Relaxed structures from a DFT study of these cases:
- MoCl5 adsorbed on a full inhibitor layer of 3-hexyne (bound by hexyne → C6H9* + ½ H2; 3.2 per nm²) on bare cubic TaN(100), distorted
- the reaction MoCl5 → MoCl4* + Cl* at a full inhibitor layer of 3-hexyne (bound by hexyne → C6H9* + ½ H2; 3.2 per nm²) on bare cubic TaN(100), distorted
- MoCl5 adsorbed on a full inhibitor layer of 3-hexyne (bound by hexyne → C6H9* + ½ H2; 3.2 per nm²), less one molecule per cell, on bare cubic TaN(100), distorted

They can include metastable forms and reference structures, such as a clean host or a free molecule. Learned potentials proposed many of the starting structures, and made any amorphous part.

A slab (C30Cl5H45MoN48Ta48, net moment 0.8 μB), relaxed in r2SCAN+rVV10 with the first 32 atoms held:
177
Lattice="12.4087 0 0 0 12.4087 0 0 0 27.5" pbc="T T F"
N 0 0 6
N 3.102 0 6
N 6.204 0 6
N 9.306 0 6
Ta 1.551 1.551 6
Ta 4.653 1.551 6
Ta 7.755 1.551 6
Ta 10.858 1.551 6
N 0 3.102 6
N 3.102 3.102 6
N 6.204 3.102 6
N 9.306 3.102 6
Ta 1.551 4.653 6
Ta 4.653 4.653 6
Ta 7.755 4.653 6
Ta 10.858 4.653 6
N 0 6.204 6
N 3.102 6.204 6
N 6.204 6.204 6
N 9.306 6.204 6
Ta 1.551 7.755 6
Ta 4.653 7.755 6
Ta 7.755 7.755 6
Ta 10.858 7.755 6
N 0 9.306 6
N 3.102 9.306 6
N 6.204 9.306 6
N 9.306 9.306 6
Ta 1.551 10.858 6
Ta 4.653 10.858 6
Ta 7.755 10.858 6
Ta 10.858 10.858 6
N 10.864 4.81 8.034
N 1.546 7.919 8.045
N 4.662 1.426 8.146
N 1.552 1.72 8.057
N 7.743 1.737 8.068
Ta 3.296 3.116 8.123
Ta 6.017 3.162 8.115
N 1.537 4.455 8.073
N 7.775 4.483 8.055
N 4.641 7.554 8.074
N 7.774 7.93 8.074
Ta 3.264 9.305 8.148
Ta 6.004 9.302 8.135
Ta 9.507 9.28 8.124
N 1.57 10.681 8.067
N 7.737 10.659 8.074
N 10.849 11.05 8.084
Ta 0.184 0.009 8.203
Ta 9.145 0.015 8.185
N 10.853 1.381 8.188
Ta 9.497 3.103 8.153
Ta 12.219 3.064 8.154
N 4.648 4.822 8.172
Ta 0.149 6.212 8.217
Ta 2.936 6.175 8.182
Ta 6.375 6.166 8.205
Ta 9.187 6.199 8.192
N 10.873 7.596 8.177
Ta 12.255 9.29 8.156
N 4.645 11.006 8.165
Ta 2.937 12.4 8.168
Ta 6.316 12.398 8.164
Ta 7.739 1.513 10.137
Ta 7.751 7.71 10.143
Ta 4.715 7.785 10.139
Ta 7.742 10.908 10.139
Ta 1.547 4.688 10.158
Ta 10.908 10.808 10.156
N 3.111 3.102 10.294
N 6.179 3.158 10.319
N 3.107 9.278 10.345
N 12.362 0.006 10.432
Ta 1.517 1.548 10.37
N 12.395 3.049 10.371
N 9.279 3.068 10.363
Ta 10.925 4.599 10.415
Ta 7.716 4.725 10.371
N 3.164 6.191 10.372
N 6.153 6.209 10.41
N 9.352 6.236 10.417
N 12.329 6.201 10.411
Ta 1.496 7.633 10.373
N 12.387 9.227 10.358
N 6.249 9.318 10.377
N 9.278 9.322 10.367
Ta 1.53 10.868 10.364
N 3.111 12.385 10.364
N 6.193 12.362 10.392
N 9.277 12.373 10.45
Ta 4.717 1.544 10.734
Ta 4.654 10.792 10.848
Ta 10.785 1.429 10.864
Ta 4.586 4.717 10.917
Ta 10.81 7.801 10.909
H 1.67 6.017 12.547
C 1.611 7.121 12.536
C 1.593 1.826 12.564
C 11.147 4.551 12.636
C 7.751 4.856 12.58
C 1.341 10.797 12.555
C 4.073 1.503 12.658
C 5.394 1.52 12.674
H 1.529 2.924 12.653
C 3.849 10.578 12.706
C 10.686 0.768 12.817
C 10.705 2.09 12.779
H 12.234 4.652 12.778
C 5.323 5.132 12.751
C 11.607 7.754 12.78
H 0.462 10.201 12.825
C 5.163 10.432 12.811
H 7.738 3.811 12.917
H 8.71 5.271 12.901
H 2.593 7.406 12.935
C 10.329 8.086 12.903
H 1.086 11.814 12.863
C 4.077 4.729 12.962
H 10.739 5.477 13.049
H 0.686 1.467 13.054
H 7.484 1.692 13.107
H 6.694 6.674 13.075
H 10.396 11.107 13.247
C 6.614 5.596 13.292
H 6.998 9.496 13.292
C 2.802 1.356 13.373
C 2.555 10.31 13.356
C 10.674 3.371 13.5
C 0.476 7.527 13.489
H 2.52 9.223 13.47
H 2.712 0.288 13.59
C 6.539 1.408 13.605
H 6.642 0.337 13.823
H 9.641 3.536 13.827
H 8.989 9.428 13.824
C 6.115 9.888 13.811
C 10.638 12.046 13.773
H 2.197 4.425 13.984
H 8.553 7.754 14
H 0.726 8.441 14.042
C 9.414 8.436 14.021
H 5.065 8.003 14.061
C 3.263 4.546 14.197
H 11.653 11.905 14.167
H 0.324 6.771 14.271
H 2.836 1.834 14.358
H 11.263 3.299 14.422
H 6.676 5.51 14.385
H 2.539 10.683 14.385
H 6.48 10.701 14.451
H 3.583 3.599 14.645
H 8.652 12.331 14.622
H 6.243 3.248 14.715
C 5.479 8.804 14.681
C 6.372 2.183 14.91
H 3.139 6.61 14.899
C 9.69 12.258 14.951
C 3.475 5.633 15.251
H 4.667 9.218 15.28
H 6.212 8.36 15.358
C 10.084 8.414 15.392
H 10.916 9.119 15.434
H 9.949 0.768 15.48
H 5.495 1.832 15.456
H 4.529 5.713 15.522
H 7.246 2.055 15.552
H 10.475 7.42 15.617
H 9.775 11.433 15.66
Cl 0.433 1.695 15.884
H 2.918 5.38 16.154
H 9.376 8.682 16.179
Cl 3.955 11.924 16.185
Cl 0.813 10.911 16.365
Mo 2.034 0.483 16.985
Cl 3.257 2.49 17.294
Cl 1.661 0.174 19.159

A slab (C30Cl5H45MoN48Ta48, net moment 2.4 μB), relaxed in r2SCAN+rVV10 with the first 32 atoms held:
177
Lattice="12.4087 0 0 0 12.4087 0 0 0 27.5" pbc="T T F"
N 0 0 6
N 3.102 0 6
N 6.204 0 6
N 9.306 0 6
Ta 1.551 1.551 6
Ta 4.653 1.551 6
Ta 7.755 1.551 6
Ta 10.858 1.551 6
N 0 3.102 6
N 3.102 3.102 6
N 6.204 3.102 6
N 9.306 3.102 6
Ta 1.551 4.653 6
Ta 4.653 4.653 6
Ta 7.755 4.653 6
Ta 10.858 4.653 6
N 0 6.204 6
N 3.102 6.204 6
N 6.204 6.204 6
N 9.306 6.204 6
Ta 1.551 7.755 6
Ta 4.653 7.755 6
Ta 7.755 7.755 6
Ta 10.858 7.755 6
N 0 9.306 6
N 3.102 9.306 6
N 6.204 9.306 6
N 9.306 9.306 6
Ta 1.551 10.858 6
Ta 4.653 10.858 6
Ta 7.755 10.858 6
Ta 10.858 10.858 6
N 10.868 4.809 8.032
N 1.554 7.918 8.04
N 1.55 1.716 8.055
N 7.755 1.732 8.098
Ta 3.289 3.117 8.127
Ta 6.024 3.15 8.114
Ta 12.205 3.054 8.145
N 1.52 4.453 8.077
N 7.782 4.473 8.052
N 4.641 7.537 8.064
N 7.757 7.915 8.091
Ta 5.992 9.291 8.124
Ta 9.496 9.272 8.134
N 1.579 10.676 8.072
N 7.722 10.654 8.061
N 10.855 11.035 8.102
Ta 0.189 -0.001 8.199
Ta 9.153 0.007 8.198
N 4.658 1.427 8.152
N 10.849 1.372 8.19
Ta 9.497 3.106 8.166
N 4.657 4.813 8.17
Ta 0.151 6.216 8.183
Ta 2.932 6.167 8.218
Ta 6.374 6.152 8.168
Ta 9.19 6.19 8.234
N 10.882 7.596 8.173
Ta 3.266 9.292 8.156
Ta 12.259 9.29 8.151
N 4.649 11.003 8.164
Ta 2.943 12.398 8.166
Ta 6.323 12.405 8.154
Ta 4.705 7.79 10.131
Ta 7.778 10.912 10.132
Ta 7.775 1.519 10.154
Ta 1.613 4.689 10.165
Ta 7.833 7.705 10.158
Ta 10.886 10.81 10.169
N 0.007 3.052 10.343
N 3.133 3.099 10.308
N 6.201 3.153 10.31
N 12.4 9.236 10.344
N 6.257 9.304 10.332
Ta 1.541 1.538 10.366
N 9.298 3.053 10.397
Ta 10.911 4.602 10.416
Ta 7.777 4.719 10.366
N 3.216 6.18 10.394
N 6.203 6.221 10.37
N 12.376 6.189 10.38
Ta 1.558 7.626 10.364
N 3.116 9.282 10.36
N 9.288 9.312 10.402
Ta 1.556 10.862 10.369
N 3.13 12.381 10.367
N 6.219 12.363 10.378
N 12.378 12.401 10.427
N 9.411 6.241 10.453
N 9.297 12.375 10.484
Ta 4.731 1.541 10.737
Ta 4.677 10.791 10.834
Ta 10.81 1.433 10.873
Ta 4.637 4.712 10.911
Ta 10.858 7.802 10.921
H 1.72 5.987 12.53
C 1.67 7.093 12.527
C 1.611 1.814 12.562
C 11.174 4.551 12.631
C 7.805 4.867 12.577
C 1.388 10.777 12.559
C 4.091 1.498 12.661
C 5.413 1.517 12.676
H 1.536 2.912 12.651
H 12.267 4.636 12.744
C 5.382 5.155 12.736
C 3.899 10.569 12.702
C 10.739 0.773 12.826
C 10.745 2.095 12.787
C 11.673 7.739 12.785
H 0.514 10.172 12.828
C 5.214 10.419 12.789
H 7.771 3.826 12.924
H 8.764 5.272 12.907
H 2.655 7.361 12.931
C 10.402 8.097 12.917
H 1.124 11.79 12.873
H 0.707 1.448 13.05
C 4.149 4.722 12.96
H 6.759 6.704 13.029
H 7.505 1.677 13.105
H 10.789 5.482 13.055
H 7.041 9.447 13.231
C 6.672 5.63 13.27
H 10.501 11.106 13.262
C 2.82 1.353 13.374
C 2.608 10.295 13.355
C 10.709 3.377 13.505
C 0.542 7.497 13.488
H 2.577 9.207 13.466
H 2.732 0.286 13.599
C 6.557 1.412 13.609
H 6.649 0.344 13.849
H 9.677 3.539 13.834
H 9.063 9.448 13.831
C 6.181 9.865 13.77
C 10.705 12.055 13.786
H 2.281 4.383 13.989
H 8.641 7.774 14.035
H 0.799 8.404 14.049
C 9.497 8.462 14.039
H 5.108 8.001 14.075
C 3.346 4.524 14.199
H 11.715 11.945 14.204
H 0.386 6.734 14.263
H 2.852 1.839 14.356
H 11.302 3.313 14.426
H 6.731 5.568 14.365
H 2.594 10.666 14.385
H 6.584 10.677 14.388
H 3.684 3.581 14.643
H 8.693 12.287 14.585
H 6.286 3.275 14.687
C 5.548 8.805 14.672
C 6.401 2.212 14.9
H 3.189 6.584 14.902
C 9.725 12.25 14.94
C 3.543 5.613 15.252
H 6.289 8.361 15.34
H 4.756 9.242 15.281
C 10.18 8.462 15.403
H 11.01 9.171 15.427
H 9.942 0.775 15.461
H 5.521 1.88 15.454
H 7.274 2.083 15.542
H 4.597 5.711 15.518
H 10.578 7.473 15.637
H 9.819 11.438 15.661
Cl 0.467 1.683 15.899
H 2.995 5.35 16.157
H 9.48 8.738 16.193
Cl 4.006 11.938 16.171
Cl 0.873 10.901 16.368
Mo 2.081 0.479 16.987
Cl 3.294 2.492 17.301
Cl 1.716 0.163 19.162

A slab (C30Cl5H45MoN48Ta48, net moment 1.9 μB), relaxed in r2SCAN+rVV10 with the first 32 atoms held:
177
Lattice="12.4087 0 0 0 12.4087 0 0 0 27.5" pbc="T T F"
N 0 0 6
N 3.102 0 6
N 6.204 0 6
N 9.306 0 6
Ta 1.551 1.551 6
Ta 4.653 1.551 6
Ta 7.755 1.551 6
Ta 10.858 1.551 6
N 0 3.102 6
N 3.102 3.102 6
N 6.204 3.102 6
N 9.306 3.102 6
Ta 1.551 4.653 6
Ta 4.653 4.653 6
Ta 7.755 4.653 6
Ta 10.858 4.653 6
N 0 6.204 6
N 3.102 6.204 6
N 6.204 6.204 6
N 9.306 6.204 6
Ta 1.551 7.755 6
Ta 4.653 7.755 6
Ta 7.755 7.755 6
Ta 10.858 7.755 6
N 0 9.306 6
N 3.102 9.306 6
N 6.204 9.306 6
N 9.306 9.306 6
Ta 1.551 10.858 6
Ta 4.653 10.858 6
Ta 7.755 10.858 6
Ta 10.858 10.858 6
N 1.57 10.696 8.041
N 7.701 10.661 8.05
N 4.654 1.488 8.105
N 1.537 1.729 8.07
N 7.758 1.717 8.063
Ta 12.165 3.036 8.099
Ta 9.508 3.069 8.116
Ta 3.216 3.167 8.139
Ta 6.031 3.184 8.105
N 1.412 4.49 8.062
N 7.796 4.515 8.055
N 10.837 4.81 8.075
N 4.599 7.561 8.057
N 10.797 7.628 8.139
N 1.631 7.884 8.056
N 7.749 7.945 8.101
Ta 12.265 9.211 8.142
Ta 3.298 9.342 8.147
N 10.896 10.975 8.1
Ta 0.189 0.008 8.222
Ta 2.971 0.028 8.153
N 10.838 1.34 8.155
N 4.669 4.821 8.226
Ta 2.968 6.112 8.175
Ta 6.355 6.213 8.225
Ta 0.085 6.283 8.177
Ta 9.164 6.273 8.21
Ta 6.008 9.297 8.18
N 4.665 11.033 8.166
Ta 6.34 12.394 8.187
Ta 9.165 12.374 8.17
Ta 9.417 9.292 8.309
Ta 7.753 1.5 10.123
Ta 1.613 4.65 10.12
Ta 10.964 10.842 10.191
Ta 7.741 10.92 10.239
N 9.37 0.072 10.341
Ta 1.548 1.558 10.346
N 3.173 3.079 10.312
N 6.14 3.087 10.275
N 9.28 3.081 10.278
N 12.381 3.107 10.256
Ta 7.666 4.614 10.269
N 12.407 6.162 10.327
Ta 7.781 7.653 10.345
Ta 4.722 7.849 10.27
N 3.1 9.345 10.315
N 0.092 9.389 10.299
N 6.183 0.019 10.406
N 3.183 0.062 10.362
N 12.349 0.085 10.416
Ta 10.886 4.825 10.393
N 9.261 6.1 10.419
N 6.134 6.178 10.397
N 3.062 6.292 10.35
Ta 1.317 7.721 10.354
N 6.21 9.412 10.371
Ta 1.592 10.944 10.358
N 9.339 9.346 10.589
Ta 4.498 4.731 10.81
Ta 4.767 1.575 10.885
Ta 10.808 1.604 10.878
Ta 4.606 10.905 10.913
C 7.674 4.286 12.431
C 1.56 1.95 12.54
H 0.164 4.684 12.457
C 11.478 4.81 12.513
C 1.282 7.426 12.5
C 1.221 11.009 12.52
H 1.517 3.051 12.561
H 7.513 3.224 12.598
H 6.786 6.075 12.593
H 1.357 6.34 12.601
Cl 8.207 11.13 12.631
C 4.02 1.601 12.748
C 10.786 2.461 12.719
C 5.26 4.811 12.67
Ta 9.397 8.912 12.674
H 0.302 10.469 12.742
C 3.652 10.775 12.694
H 8.654 4.536 12.821
H 2.276 7.769 12.804
Cl 4.804 7.928 12.799
H 1.022 12.047 12.779
C 10.736 1.15 12.903
C 5.331 1.73 12.92
C 3.952 4.786 12.856
H 11.345 5.812 12.91
H 0.629 1.638 13.01
C 4.909 11.081 12.961
C 6.61 5.084 13.157
C 11.417 8.68 13.18
H 8.025 1.387 13.339
C 2.722 1.509 13.427
H 2.335 9.396 13.439
C 2.377 10.482 13.358
C 10.972 3.729 13.452
C 0.255 7.92 13.525
H 2.595 0.455 13.685
Mo 7.061 7.502 13.743
H 10.024 4.014 13.921
H 2.078 4.498 13.871
Cl 9.331 6.698 13.876
H 11.535 11.906 13.905
C 3.068 4.932 14.048
C 10.844 9.561 14.01
C 10.833 0.305 14.114
H 2.899 6.012 14.148
H 12.287 7.052 14.085
C 6.094 2.007 14.183
H 6.378 11.972 14.208
C 7.578 1.637 14.304
H 5.98 3.083 14.339
H 11.663 3.574 14.292
H 6.716 5.139 14.25
H 0.78 8.517 14.279
C 5.589 11.231 14.263
H 9.873 12.215 14.269
H 2.716 2.041 14.387
H 6.121 10.292 14.416
H 2.352 10.853 14.39
H 8.159 2.46 14.724
Cl 8.136 9.279 14.927
H 7.726 0.771 14.95
H 5.54 1.561 15.015
H 12.238 1.511 15.255
H 3.858 3.347 15.322
C 11.251 1.058 15.375
C 3.656 4.416 15.36
C 11.222 9.972 15.394
H 12.223 10.427 15.374
H 4.04 12.327 15.358
C 4.7 11.467 15.482
H 10.544 1.854 15.614
H 4.582 4.937 15.598
H 4.085 10.592 15.698
H 10.537 10.732 15.77
Cl 6.004 7.055 15.872
H 11.976 8.048 16.125
H 11.3 0.385 16.232
H 2.956 4.597 16.178
H 10.257 8.311 16.417
C 11.23 8.798 16.383
H 5.325 11.647 16.36
H 11.461 9.17 17.383

A slab (C30Cl5H45MoN48Ta48, net moment 0.4 μB), relaxed in r2SCAN+rVV10 with the first 32 atoms held:
177
Lattice="12.4087 0 0 0 12.4087 0 0 0 27.5" pbc="T T F"
N 0 0 6
N 3.102 0 6
N 6.204 0 6
N 9.306 0 6
Ta 1.551 1.551 6
Ta 4.653 1.551 6
Ta 7.755 1.551 6
Ta 10.858 1.551 6
N 0 3.102 6
N 3.102 3.102 6
N 6.204 3.102 6
N 9.306 3.102 6
Ta 1.551 4.653 6
Ta 4.653 4.653 6
Ta 7.755 4.653 6
Ta 10.858 4.653 6
N 0 6.204 6
N 3.102 6.204 6
N 6.204 6.204 6
N 9.306 6.204 6
Ta 1.551 7.755 6
Ta 4.653 7.755 6
Ta 7.755 7.755 6
Ta 10.858 7.755 6
N 0 9.306 6
N 3.102 9.306 6
N 6.204 9.306 6
N 9.306 9.306 6
Ta 1.551 10.858 6
Ta 4.653 10.858 6
Ta 7.755 10.858 6
Ta 10.858 10.858 6
N 7.858 4.558 8.049
N 4.59 7.582 8.049
N 1.6 7.917 8.05
Ta 2.948 0.046 8.14
Ta 9.152 0.007 8.149
N 4.648 1.547 8.076
N 7.725 1.743 8.062
N 1.535 1.75 8.079
Ta 12.161 3.035 8.112
Ta 9.509 3.063 8.119
Ta 3.184 3.209 8.143
Ta 6.08 3.265 8.107
N 1.396 4.485 8.09
N 10.852 4.801 8.075
Ta 9.212 6.309 8.147
N 7.655 7.847 8.135
Ta 12.231 9.204 8.14
N 1.543 10.705 8.056
N 7.725 10.674 8.065
N 10.845 10.951 8.129
N 4.626 11.058 8.149
Ta 0.174 0.03 8.198
N 10.829 1.339 8.175
Ta 2.911 6.147 8.188
Ta 6.255 6.109 8.172
Ta 0.109 6.263 8.193
N 10.827 7.622 8.169
Ta 5.996 9.315 8.153
Ta 3.277 9.357 8.166
Ta 6.319 12.403 8.201
N 4.583 4.82 8.289
Ta 9.38 9.232 8.293
Ta 7.705 1.492 10.133
Ta 1.611 4.674 10.156
Ta 10.916 10.818 10.235
Ta 7.638 10.947 10.243
N 9.326 0.056 10.3
Ta 1.503 1.584 10.345
N 3.158 3.098 10.308
N 6.114 3.105 10.288
N 9.261 3.072 10.271
N 12.348 3.132 10.296
Ta 7.675 4.599 10.277
N 9.196 6.093 10.344
N 6.211 6.261 10.344
Ta 4.678 7.89 10.274
N 0.059 9.41 10.281
N 3.066 9.365 10.343
N 6.2 9.382 10.343
N 6.102 0.027 10.409
N 3.134 0.081 10.361
N 12.324 0.066 10.399
Ta 10.925 4.801 10.405
N 12.383 6.177 10.35
N 3.066 6.303 10.359
Ta 1.317 7.727 10.351
Ta 1.571 10.951 10.397
N 9.254 9.331 10.489
Ta 4.514 4.751 10.806
Ta 7.854 7.662 10.832
Ta 4.743 1.596 10.883
Ta 10.764 1.573 10.875
Ta 4.536 10.92 10.958
C 7.718 4.293 12.432
C 1.529 2.021 12.533
H 1.499 3.126 12.542
C 1.277 7.421 12.485
C 1.129 11.042 12.535
H 7.601 3.23 12.642
C 11.237 4.867 12.551
H 6.837 6.1 12.604
H 1.473 6.345 12.578
Cl 8.021 11.422 12.602
C 3.989 1.623 12.74
C 10.735 2.423 12.713
C 5.31 4.863 12.652
H 12.302 5.094 12.678
Cl 4.984 7.969 12.705
Ta 9.45 9.336 12.67
H 0.205 10.5 12.738
C 3.553 10.798 12.732
H 8.696 4.594 12.798
H 2.23 7.861 12.807
H 0.92 12.084 12.771
C 10.69 1.11 12.902
C 5.302 1.734 12.927
C 4.004 4.832 12.857
H 10.716 5.78 12.86
H 0.595 1.73 13.009
C 4.816 11.066 13.015
C 6.664 5.096 13.163
C 11.368 8.618 13.195
C 2.689 1.573 13.422
C 2.27 10.533 13.401
H 8.061 1.588 13.531
C 10.892 3.687 13.454
C 0.175 7.775 13.494
H 2.207 9.452 13.54
Mo 7.486 7.53 13.565
H 2.536 0.527 13.707
H 2.132 4.586 13.886
H 12.164 6.845 13.892
H 11.403 11.824 13.932
H 9.977 3.881 14.024
C 10.778 0.284 14.133
C 3.13 5.008 14.051
H 2.983 6.092 14.128
C 10.911 9.496 14.101
C 6.016 2.036 14.214
H 11.665 3.55 14.22
H 5.897 3.118 14.324
H 6.751 5.126 14.251
C 5.486 11.167 14.331
H 6.264 11.922 14.31
H 9.788 12.276 14.346
H 2.703 2.128 14.369
H 0.669 8.246 14.353
H 2.243 10.952 14.413
C 7.488 1.686 14.453
H 6.021 10.224 14.458
Cl 9.153 6.339 14.704
Cl 8.226 9.421 14.824
H 7.596 0.744 14.994
H 5.417 1.619 15.031
H 7.967 2.462 15.053
H 12.293 1.444 15.181
C 11.292 1.043 15.355
H 3.863 3.439 15.382
C 3.71 4.517 15.376
H 12.394 10.201 15.43
Cl 5.982 7.293 15.512
C 11.353 9.846 15.478
C 4.584 11.365 15.545
H 3.945 12.247 15.451
H 10.636 1.877 15.611
H 4.659 5.011 15.584
H 3.95 10.495 15.716
H 10.758 10.674 15.869
H 11.348 0.382 16.221
H 3.025 4.762 16.19
H 11.863 7.827 16.155
H 5.202 11.495 16.437
C 11.262 8.679 16.47
H 10.233 8.337 16.567
H 11.615 9.004 17.451

A slab (C24Cl5H36MoN48Ta48, net moment 2.7 μB), relaxed in r2SCAN+rVV10 with the first 32 atoms held:
162
Lattice="12.4087 0 0 0 12.4087 0 0 0 22.5" pbc="T T F"
N 0 0 6
N 3.102 0 6
N 6.204 0 6
N 9.306 0 6
Ta 1.551 1.551 6
Ta 4.653 1.551 6
Ta 7.755 1.551 6
Ta 10.858 1.551 6
N 0 3.102 6
N 3.102 3.102 6
N 6.204 3.102 6
N 9.306 3.102 6
Ta 1.551 4.653 6
Ta 4.653 4.653 6
Ta 7.755 4.653 6
Ta 10.858 4.653 6
N 0 6.204 6
N 3.102 6.204 6
N 6.204 6.204 6
N 9.306 6.204 6
Ta 1.551 7.755 6
Ta 4.653 7.755 6
Ta 7.755 7.755 6
Ta 10.858 7.755 6
N 0 9.306 6
N 3.102 9.306 6
N 6.204 9.306 6
N 9.306 9.306 6
Ta 1.551 10.858 6
Ta 4.653 10.858 6
Ta 7.755 10.858 6
Ta 10.858 10.858 6
N 10.841 4.835 8.049
N 1.516 1.732 8.059
N 7.782 1.721 8.097
Ta 3.285 3.077 8.113
Ta 6.057 3.148 8.128
Ta 9.524 3.102 8.144
N 1.547 4.471 8.073
N 7.799 4.487 8.089
N 4.655 7.544 8.11
N 1.555 7.914 8.053
N 7.734 7.926 8.06
Ta 3.288 9.288 8.123
Ta 9.465 9.281 8.143
Ta 12.233 9.256 8.114
N 1.598 10.688 8.051
N 7.727 10.657 8.061
N 10.866 11.023 8.101
N 4.643 11.051 8.064
Ta 0.159 0.021 8.237
Ta 2.962 0.052 8.18
N 4.693 1.426 8.164
N 10.861 1.386 8.172
Ta 12.216 3.089 8.152
N 4.635 4.785 8.181
Ta 2.942 6.183 8.17
Ta 9.154 6.221 8.2
N 10.843 7.602 8.182
Ta 6.033 9.313 8.203
Ta 6.362 12.399 8.215
Ta 9.15 12.385 8.184
Ta 0.116 6.214 8.257
Ta 6.368 6.164 8.252
Ta 1.5 10.964 10.133
Ta 7.736 1.508 10.162
Ta 1.466 4.757 10.162
Ta 4.716 7.771 10.173
Ta 7.764 10.902 10.243
Ta 10.918 10.884 10.163
N 3.113 3.102 10.3
N 6.157 3.094 10.34
N 9.293 3.088 10.334
Ta 7.686 7.679 10.26
N 0.019 9.34 10.291
N 3.072 9.311 10.302
N 9.356 9.286 10.331
Ta 4.678 10.773 10.257
N 3.126 0.006 10.382
N 9.332 0.03 10.396
Ta 1.533 1.567 10.391
N 12.403 3.075 10.373
Ta 7.656 4.665 10.4
Ta 10.893 4.667 10.416
N 6.076 6.134 10.439
N 9.302 6.198 10.439
N 3.083 6.255 10.406
Ta 1.521 7.76 10.362
N 6.262 9.309 10.403
N 6.172 12.398 10.421
N 12.38 0.044 10.511
N 12.312 6.31 10.484
Ta 4.737 1.503 10.857
Ta 10.803 1.498 10.889
Ta 4.495 4.682 10.877
Ta 10.862 7.881 10.957
C 1.592 1.732 12.606
C 7.698 4.459 12.604
C 11.232 4.613 12.621
C 1.618 7.93 12.571
C 4.012 1.305 12.735
H 8.023 3.411 12.7
H 12.328 4.715 12.7
C 11.694 8.483 12.714
Cl 4.549 10.435 12.738
Cl 8.037 10.928 12.729
C 10.794 0.85 12.85
C 10.732 2.172 12.798
H 1.712 2.815 12.766
C 5.196 4.659 12.77
Cl 7.295 7.703 12.766
H 0.824 9.955 12.761
C 5.325 1.416 12.851
C 3.88 4.81 12.859
H 2.636 8.178 12.897
H 8.545 5.05 12.968
H 10.853 5.549 13.027
H 1.376 6.955 13.006
C 10.595 7.816 13.036
H 0.635 1.479 13.056
C 0.618 8.943 13.162
H 2.567 12.337 13.304
C 2.713 1.017 13.365
C 10.807 3.449 13.53
C 6.473 4.69 13.504
H 10.672 11.216 13.483
H 7.059 0.518 13.607
H 1.908 4.805 13.722
C 6.331 1.264 13.933
C 11.008 12.19 13.859
H 6.916 2.184 14.022
H 9.823 3.651 13.966
C 2.943 5.046 13.991
H 6.529 5.671 13.986
H 12.098 12.098 13.981
Mo 6.45 9.516 14.067
H 2.959 6.124 14.191
H 9.378 6.492 14.206
H 6.436 3.986 14.343
C 10.023 7.366 14.336
H 0.707 9.031 14.251
H 2.704 1.255 14.438
H 11.489 3.349 14.387
H 9.357 8.161 14.689
H 9.276 0.162 15.101
H 3.402 3.228 15.084
H 11.812 6.358 15.058
C 10.359 0.081 15.208
Cl 4.889 8.188 15.198
H 5.147 12.365 15.196
C 5.744 0.87 15.284
C 3.348 4.303 15.262
C 11.085 7.099 15.401
H 10.735 1.022 15.614
H 4.327 4.642 15.605
H 5.088 1.651 15.673
H 11.627 8.011 15.652
Cl 7.792 9.855 15.926
H 10.559 11.694 15.926
H 6.53 0.686 16.018
H 2.628 4.482 16.062
H 10.62 6.725 16.315
